Calculations on CuAu-type NbIr with r2SCAN yield a mean energy of a set of vacancies of 2.25 eV.
With r2SCAN, we obtain for Ru2ZrAl (space group Fm-3m) a net magnetic moment of 0.0 μB/atom.
With r2SCAN, we obtain for Zr3Pb2B4 (space group P-6m2) a shear modulus of 81 GPa and a Young's modulus of 191 GPa.
With r2SCAN, we obtain for YAgO2 (space group P63/mmc) a volume of 16 Å³/atom.